Simulation summary

Crystal & Symmetry & System & Method & Abbe value \\
\hline
CsSrH$_3$ & Pm$\bar{3}$m & gap: HSE06, wavelength: 589, thickness: 500 & an independent-particle absorption spectrum (r2SCAN+rVV10, shifted to HSE06's gap) & 19.1 \\
CdP$_2$O$_6$ & I$\bar{4}$ & gap: HSE06, wavelength: 589, thickness: 500 & an independent-particle absorption spectrum (r2SCAN, shifted to HSE06's gap) & 68.5 \\